Computed values

PBEsol gives GB diffusion of Hf in the Σ5 (210)[001] symmetric tilt GB of fcc Cu (remark: the same calculation in r2SCAN missed its lab check) a segregation energy, E_seg, with respect to the most stable bulk site in Cu (negative for attraction) of -1.26 eV.
PBEsol predicts that Au diffusion along the coincidence interface of Cu(111) with Si-terminated 3C-SiC(111) (matched at 13:9 surface cells, rotated by 13.9°, SiC strained by -1.4% and -1.4%) (remark: the same calculation in r2SCAN missed its lab check; an idealized interface) has a segregation energy, E_seg, with respect to the most stable bulk site in Cu (negative for attraction) of -0.33 eV.